4H-SiC (P63mc, no. 186), Al-Cl pair (AlSi–ClC), 4H polytype, charge -1, spin 1/2, on the hexagonal site of C and the quasi-cubic site of Si, about C1 symmetry, nucleus: C with 4 Si at 1.84 to 1.90 Å, 1.84 Å from the atom with the most spin / DD-PBE0 on HSE06 geometries / isotropic ¹³C hyperfine coupling a 33.7 MHz / axial ¹³C hyperfine coupling b (A∥ = a + 2b) 1.81 MHz / net spin on the atom (in its Voronoi cell) 0.031 electrons
C (Fd-3m), Pt on C's site, charge +1, spin 1/2, about C3v symmetry, nucleus: C with 3 C at 1.49 to 1.52 Å and 1 Pt at 1.86 Å, 3.12 Å from the atom with the most spin, mean of 3 alike / r2SCAN on HSE06 geometries (remark: in a test radical the isotropic part was over 25% off the all-electron value) / isotropic ¹³C hyperfine coupling a 4.36 MHz / axial ¹³C hyperfine coupling b (A∥ = a + 2b) 4.34 MHz